Computed values

monoclinic β-Ga₂O₃ (C2/m) with 4.17% of the Ga atoms replaced by Ge (1.6×10²¹ cm⁻³), ordered array of neutral impurities, 4 nearest-neighbor O, pure host's r2SCAN lattice, local symmetry Cs, spin-orbit coupling neglected; LAK on r²SCAN geometries (remark: not checked against measurements; another form is close in energy, and other methods may prefer it); number of free electrons per dopant: 1